rev-vdW-DF2 predicts that the reaction Rh(EtCp)(chd)* → Rh(cyclo[CH2CHCHCHCHCH])(EtCp)* + H* on Rh(211) (chd: 1,3-cyclohexadiene) (remark: this method missed its lab check; further bonds break past the saddle) has an activation energy from the adsorbed reactant of 0.55 eV and a TS energy vs. gas-phase reactant of -3.08 eV. PBEsol predicts that cubic zinc-blende GaN with 12.5% of the cations substituted by Mg and 12.5% by Hf (no applied stress, one SQS realization with cell contents Ga₃₆Mg₆Hf₆N₄₈) (remark: not checked against measurements) has an a lattice parameter of 4.577 Å. r2SCAN predicts that a-InGaZnO₄ (cooled at 3 K/ps) with interstitial F (Fermi energy at EC, chemical potential set by ½F₂) (remark: a learned potential made the glass; not checked against measurements) has a site-to-site standard deviation of the formation energy in charge state -1 of 0.21 eV. RPBE gives Co₂ZrSi₂ (I4/mmm) (remark: not checked against measurements) an EPC constant λ of 0.211, a transport electron-phonon coupling constant λtr along a of 0.236, a λtr,c of 0.220 and an ω_log of 23.4 meV. r2SCAN gives a free-standing 0.8 nm diameter [100] nanowire of WSi2 (I4/mmm) (12 atoms per repeat, as W4Si8, 300 K, current along the wire, by projection on atomic spheres) (remark: very sensitive to the Fermi level) a relative contribution of under-coordinated atoms to the ballistic conductance of 97.0 %. rev-vdW-DF2 predicts that a single Sn-for-Pt substitution 1.0 Å under the terminating Si plane of PtSi(011) (c > a > b cell setting, Sn does not stay on the site when relaxed) has a z(Sn) − z(top atoms of clean surface) of 0.69 Å, a shift of Sn from its lattice site of 1.92 Å, a distance from the tin atom to its nearest platinum neighbor of 2.85 Å, a distance from the tin atom to its nearest silicon neighbor of 2.98 Å, a net charge on tin (Bader partitioning) of 0.54 e and a largest atomic displacement in the host lattice of 0.47 Å. harmonic transition-state theory on rev-vdW-DF2 predicts that (CH₃)₃CNH₂(ads) → CH₃C(CH₂)(CH₃)NH₂(ads) + H(ads) on the Ru(0001) surface (remark: this method missed its lab check on barriers) has a log10 of the rate constant of the forward reaction in s⁻¹ at 200 °C of 7.8, a log10 of the rate constant of the forward reaction in s⁻¹ at 300 °C of 8.6, a log10 of the rate constant of the forward reaction in s⁻¹ at 400 °C of 9.2, a base-10 logarithm of the per-site reverse rate constant in s⁻¹ at 300 °C and unit coverages of 5.7 and a log10 of the reaction probability per gas-surface collision at 300 °C of 0.0. ωB97M-V//ωB97X-D3(BJ) predicts that the gas-phase dissociation NbEtF4 → NbF4 + C2H5 (remark: not checked against measurements) has a ΔE_diss(0 K) of 2.16 eV. B2GP-PLYP-D3(BJ)//ωB97X-D3(BJ) predicts that the gas-phase dissociative electron attachment e⁻ + SiMe(NEt2) → Si(NEt2)⁻ + CH3 (remark: not checked against measurements; a ground state's spin is unsure) has a thermodynamic threshold energy at 0 K of 2.91 eV. r2SCAN+rVV10 gives Ge-doped monoclinic ZrO₂ (P21/c) with 3.12% of cation sites doped and uncompensated O vacancies on 1.56% of O sites (no applied stress, one SQS realization with cell contents Zr₃₁GeO₆₃) an average QTAIM atomic charge of Ge of 1.37 e, an average QTAIM atomic charge of Zr of 2.68 e and an average QTAIM atomic charge of O of -1.34 e. r2SCAN with HSE06 band edges gives a gallium-on-hafnium substitution (GaHf) in ordered Hf₀.₅Zr₀.₅O₂ (P2₁) (alloy with ordered site occupancies) (remark: the host's gap may be too narrow; the carriers probably lie mostly on the host's atoms; this method missed its lab check) a (-/+) transition level above the valence band of 1.03 eV and a (-/+) transition level below the conduction band of 4.67 eV. HSE06 on r2SCAN geometries gives a Zn atom (bonded to 4 O; 3.30 Å from the defect) at an O vacancy (charge 0; the missing O was bonded to 1 In and 2 Ga; nearest metals Ga at 1.6 Å, Ga at 1.6 Å, In at 2.7 Å, Ga at 3.2 Å and Zn at 3.3 Å) in amorphous multicomponent oxide with In, Ga and Zn cations in a mole ratio of 2:1:2 (remark: such values missed their lab check; a learned potential made the glass; the sign means little, as η is near 1) a ⁶⁷Zn NQCC (C_Q) of -18.8 MHz. RPBE on r2SCAN geometries predicts that Li on Ag's site at the top of the slip by 1/6[11-2] on (111) in Ag (Fm-3m) (remark: not checked against measurements) has an E_seg at the site nearest the fault plane, negative for binding of -0.002 eV and a ΔE_seg (most favorable site near the fault, negative = segregation favored) of -0.002 eV. HSE06 predicts that a boron-on-indium substitution (BIn) in InAs (zero net charge) has a nearest-neighbor B–As distance (4 As atoms) of 2.20 Å and a B–As stretching force constant for the 4 nearest As neighbors of 3.5 eV/Å². r2SCAN gives a freestanding (110) thin film (t = 0.67 nm) of Mo (Im-3m) (3 monolayers) a DOS at EF of 0.855 states/(eV atom). r2SCAN+rVV10 predicts that a free-standing (001) film of 6 cation layers cut from monoclinic (P21/c) HfO2 (with 2 HCl taken up on each face per 26 Å² cell) (remark: not checked against measurements) has a γ_surf (mean of both faces, relative to the crystal and free HCl at 0 K) of -0.07 J/m2, a ΔE vs. bulk m-phase (P21/c) and free HCl at 0 K of -19.8 meV per cation and a ΔE_ads per HCl vs. the bare slab (exothermic if negative) of -1.732 eV.